First-principles data

- one Na atom on free-standing monolayer 1H-MoS2 with two neighbouring S vacancies in the upper face, where it lands from above, in a periodic sheet of 79 atoms: HSE06+rVV10 on r2SCAN+rVV10 geometries ε$_{HOMO}$ relative to E$_{vac}$ on the atom's side -5.27 eV, LUMO energy relative to the vacuum level on the atom's side -4.30 eV